Formula; Space group; System; Theory; Remark; Result
W; Pm-3n; Fe substituting for W (12-fold site), 1 in 32; r²SCAN; -; "average DOS within approximately ±0.4 eV of the Fermi level 0.405 states/eV per atom; spin polarisation near the Fermi level 6.54 %; total magnetization of the cell 2.138 μ_B; largest single-site spin moment (m_max) 2.516 μ_B"
O4 Sr1 W1; C2/c, No. 15; Fe replacing W, sublattice concentration 1/4; evGW0@r2SCAN; -; "calculated maximum gap around the Fermi energy 4.626 eV; calculated energy separation between the highest filled and lowest empty states 4.626 eV"
SrMnF5; C2/c; Co substituting for Mn, 1 in 4; HSE06; not the ground state; "calculated energy separation between the highest filled and lowest empty states 2.170 eV; total magnetization of the cell 16 μ_B; largest single-site spin moment (m_max) 3.767 μ_B"
C1 Cr1 N1 Zr1; R3m, No. 160; neutral H in an interstitial position, cell size N_atoms = 28; HSE06; not the ground state; "average DOS within approximately ±0.4 eV of the Fermi level 0.053 states/eV per atom; spin polarisation near the Fermi level -66.57 %; total magnetization of the cell 20 μ_B; largest single-site spin moment (m_max) 2.672 μ_B"
Bi3 Sb2 Te2; C2/m, No. 12; -; PET-MAD-S 1.6 (machine-learned potential); without LO-TO splitting; highest phonon wavenumber at q = 0 (without LO–TO splitting) 150 cm-1
Al5NAs3Sb; P1; Bi substituting for Sb, 1 in 4; vdW-DF3-opt1; doubtful: it includes the strain energy of another functional's geometry; energy of substitution 0.64 eV
Cd2 Hg4 Se9 Te3 Zn6; Fmm2, No. 42; -; N12; doubtful: it includes the strain energy of another functional's geometry; E_mix (ref. CdHg2Zn3Se6 and CdHg2Zn3Te6, both Pmm2) 9.297 meV per atom
La6BiAs3Te2; P-1; K substituting for La (next to 3 As, 2 Bi and 1 Te), 1 in 18; HSE06; -; energy of substitution 2.39 eV
Cd1 Mg1 Te10 Zn8; P1, No. 1; neutral antisite Zn on the Te sublattice (site 8 of 10), 40-atom cell, chemical potentials of the pure elements; WC; doubtful: it includes the strain energy of another functional's geometry; E_form 4.45 eV
B2 P1 Sb1 (11-20); R3m, No. 160; 8.6 Å thin film; HSE06; doubtful: it includes the strain energy of another functional's geometry; surface energy 1.25 J/m^2
Cu1 Ge1 Sr1 (110); I4_1md, No. 109; 12.1 Å thin film; r²SCAN; -; "average nearest-neighbour interatomic distance 2.657 Å; film thickness measured between the outermost atomic centers 10.72 Å; smallest interatomic separation 2.319 Å"
Ag1 Au4 Pt1; Cmmm, No. 65; neutral antisite Pt on the Ag sublattice, 36-atom cell, chemical potentials of the pure elements; r²SCAN; doubtful; E_form 0.25 eV
Al2 As3 Ga3 Sb2 (010); Cm, No. 8; 6.2 Å thin film; PBEsol; -; surface energy 0.68 J/m^2
Sc5SiTe4; I4/m; -; HSE06; -; average DOS within approximately ±0.4 eV of the Fermi level 0.419 states/eV per atom
Co1 Fe1 Mn14; P4/mmm, No. 123; Ti replacing Mn (site 1 of 5), sublattice concentration 1/28; PBEsol; doubtful; "average DOS within approximately ±0.4 eV of the Fermi level 1.296 states/eV per atom; spin polarisation near the Fermi level 3.36 %; total magnetization of the cell 3.094 μ_B; largest single-site spin moment (m_max) 1.389 μ_B"
rock-salt NbC; Fm-3m, No. 225; -; r2SCAN+rVV10; -; average DOS within approximately ±0.4 eV of the Fermi level 0.350 states/eV per atom
In2 Mg1 Se4; P-42m, No. 111; neutral In vacancy defect, cell size N_atoms = 28; r²SCAN; -; "total magnetization of the cell 1 μ_B; largest single-site spin moment (m_max) 0.153 μ_B"
C1 Co1 Zr1; P-62m, No. 189; neutral C vacancy defect (9-fold site), cell size N_atoms = 27; PBEsol+DMFT; -; "largest paramagnetic-state d-shell local moment at long times 0.628 μ_B; largest instantaneous d-electron local moment 1.518 μ_B"
LiMnF4; P21/c; (001) surface, 13.1 Å film; r²SCAN; -; net magnetization 0.67 μ_B/atom
TlNi3O6; C2/m; -; r2SCAN+rVV10; -; average DOS within approximately ±0.2 eV of the Fermi level 0.728 states/eV per atom
Ge6 Ir7 Mn4; Im-3m, No. 229; Fe replacing Mn, sublattice concentration 1/8; MACE-MPA-0 (machine-learned potential); not the ground state; energy of substitution 0.84 eV
S10 Ta1 Zr4; C2/m, No. 12; -; r2SCAN+D3(BJ); -; average spacing between adjacent layers 5.854 Å
Hf3Zr3Al2C2; Cm; -; r²SCAN; -; "mass density 8.308 g/cc; average nearest-neighbour interatomic distance 2.410 Å; unit-cell parameter a 11.53 Å; b lattice parameter 3.375 Å; lattice constant c 9.115 Å; lattice angle β of the conventional cell 90.05 °"
Cu2 O3 Sr1; P2/m, No. 10; -; r²SCAN; -; average DOS within approximately ±0.4 eV of the Fermi level 0.300 states/eV per atom